First-principles data

| compound | system | method | remark | result |
|---|---|---|---|---|
| ruthenium (0001) substrate carrying an adsorbed layer of atomic iodine | slab cell with a surface area of 1.02 nm² | rev-vdW-DF2 | - | adsorbate formation energy averaged over the layer, 1.0 nm⁻², with the chemical potential set by I2(g) -2.58 eV; adsorbate formation energy averaged over the layer, 2.0 nm⁻², with the chemical potential set by I2(g) -2.58 eV; adsorbate formation energy averaged over the layer, 2.9 nm⁻², with the chemical potential set by I2(g) -2.58 eV; adsorbate formation energy averaged over the layer, 3.9 nm⁻², with the chemical potential set by I2(g) -2.57 eV; adsorbate formation energy averaged over the layer, 4.9 nm⁻², with the chemical potential set by I2(g) -2.47 eV; adsorbate formation energy averaged over the layer, 5.9 nm⁻², with the chemical potential set by I2(g) -2.32 eV |
| atomic O adlayer on Al/Rh-terminated RhAl(110) | slab cell with a surface area of 1.01 nm² | rev-vdW-DF2 | not checked against measurements | adsorbate formation energy averaged over the layer, 1.0 nm⁻², with the chemical potential set by O₂(g) -2.99 eV; adsorbate formation energy averaged over the layer, 4.0 nm⁻², with the chemical potential set by O₂(g) -3.18 eV; adsorbate formation energy averaged over the layer, 5.9 nm⁻², with the chemical potential set by O₂(g) -3.10 eV; adsorbate formation energy averaged over the layer, 7.9 nm⁻², with the chemical potential set by O₂(g) -3.06 eV |
| an adlayer of acac on Co/Si-terminated CoSi2(110) | 1.62 nm² cell, acac: acetylacetonate | optB88-vdW//rev-vdW-DF2 | not checked against measurements; lies above a mixture of thinner and denser layers in rev-vdW-DF2 | adlayer energy of formation normalized per adsorbate, 4.3 adsorbates per nm², reference gases CH₄, H₂O and H₂ 4.62 eV |
| C adlayer on CsCl-type RuSi (110) with a mixed Ru–Si termination | slab cell with a surface area of 0.97 nm² | RPBE//rev-vdW-DF2 | not checked against measurements; the surface itself rearranges | mean formation energy per adsorbate at 5.1 per nm², against CH₄(g) and H₂(g) 2.99 eV; mean formation energy per adsorbate at 13.4 per nm², against CH₄(g) and H₂(g) 3.08 eV |
| acetylacetonate (acac) adlayer on Mo(111) | 1.55 nm² cell, acac: acetylacetonate | r2SCAN+rVV10//rev-vdW-DF2 | not checked against measurements; a forced packing, past saturation | adlayer energy of formation normalized per adsorbate, 4.5 adsorbates per nm², reference gases CH₄, H₂O and H₂ 4.21 eV |
| rhodium (211) substrate carrying an adsorbed layer of atomic phosphorus | slab cell with a surface area of 1.07 nm² | r2SCAN+rVV10//rev-vdW-DF2 | the surface itself rearranges; at best metastable in rev-vdW-DF2; may be far too high, as forms that rebuild the surface were set aside; the slab's lower magnetic state isn't used | mean formation energy per adsorbate at 20.6 per nm², against PH₃(g) and H₂(g) -0.91 eV |
| an adlayer of N(CH3)2 on Al-terminated Al3Ta(110) | 1.4 nm² cell | rev-vdW-DF2 | not checked against measurements; lies above a mixture of thinner and denser layers in rev-vdW-DF2 | adlayer energy of formation normalized per adsorbate, 5.0 adsorbates per nm², reference gases CH₄, NH₃ and H₂ 1.15 eV |
| an adlayer of atomic Cl on Si-terminated HfSi(210) (axes b < c < a) | 1.07 nm² cell | rev-vdW-DF2 | not checked against measurements; the surface itself rearranges | adsorbate formation energy averaged over the layer, 9.4 nm⁻², with the chemical potential set by Cl₂(g) -2.03 eV |
| SiH/Ir(211) | slab cell with a surface area of 1.09 nm² | r2SCAN+rVV10//rev-vdW-DF2 | lies above a mixture of thinner and denser layers in rev-vdW-DF2 | mean formation energy per adsorbate at 12.8 per nm², against SiH₄(g) and H₂(g) -1.76 eV |
| SiH adsorbed on Co/Si-terminated CoSi(100) | slab cell with a surface area of 1.17 nm² | optB88-vdW//rev-vdW-DF2 | not checked against measurements; at best metastable in rev-vdW-DF2 | mean formation energy per adsorbate at 11.1 per nm², against SiH₄(g) and H₂(g) -0.43 eV |
| Si-terminated (021) surface of C49-TiSi₂ (indexed with a < c < b) with a layer of adsorbed N atoms | slab cell with a surface area of 1.36 nm² | r2SCAN+rVV10//rev-vdW-DF2 | not checked against measurements; the surface itself rearranges | adsorbate formation energy averaged over the layer, 9.6 nm⁻², with the chemical potential set by N₂(g) -1.12 eV |
| adsorbed N(CH₃)₂ on the Ni-terminated (100) surface of δ-Ni₂Si (axis setting b < a < c) | slab cell with a surface area of 1.05 nm² | rev-vdW-DF2 | not checked against measurements; the surface itself rearranges; a forced packing, past saturation | adlayer energy of formation normalized per adsorbate, 7.6 adsorbates per nm², reference gases CH₄, NH₃ and H₂ 2.53 eV |
| an adlayer of N(CH3)2 on Mo/Si-terminated tetragonal MoSi2(110) | 1.25 nm² cell | r2SCAN+rVV10//rev-vdW-DF2 | not checked against measurements | adlayer energy of formation normalized per adsorbate, 5.6 adsorbates per nm², reference gases CH₄, NH₃ and H₂ 1.86 eV |
| adlayer of CH₃C on Si-terminated PtSi(011) (axes b < a < c) | slab cell with a surface area of 1.58 nm² | rev-vdW-DF2 | not checked against measurements; the surface itself rearranges; at best metastable in rev-vdW-DF2 | mean formation energy per adsorbate at 5.1 per nm², against CH₄(g) and H₂(g) 2.40 eV; mean formation energy per adsorbate at 8.2 per nm², against CH₄(g) and H₂(g) 2.60 eV |
| homoepitaxial Pt adatom layer on Pt(111) | slab cell with a surface area of 1.29 nm² | r2SCAN+rVV10//rev-vdW-DF2 | not checked against measurements; lies above a mixture of thinner and denser layers in rev-vdW-DF2 | average formation energy per adsorbate at a coverage of 2.3 nm⁻², relative to bulk Pt 0.81 eV; average formation energy per adsorbate at a coverage of 4.7 nm⁻², relative to bulk Pt 0.62 eV; average formation energy per adsorbate at a coverage of 7.0 nm⁻², relative to bulk Pt 0.46 eV; average formation energy per adsorbate at a coverage of 9.3 nm⁻², relative to bulk Pt 0.33 eV; average formation energy per adsorbate at a coverage of 11.7 nm⁻², relative to bulk Pt 0.21 eV |
| an adlayer of iPr-amd on Al-terminated θ-CuAl2(001) | 1.83 nm² cell, iPr-amd: N,N'-diisopropylacetamidinate | RPBE//rev-vdW-DF2 | not checked against measurements; the surface itself rearranges; at best metastable in rev-vdW-DF2; may be far too high, as forms that rebuild the surface were set aside | adlayer energy of formation normalized per adsorbate, 2.7 adsorbates per nm², reference gases CH₄, NH₃ and H₂ 10.71 eV |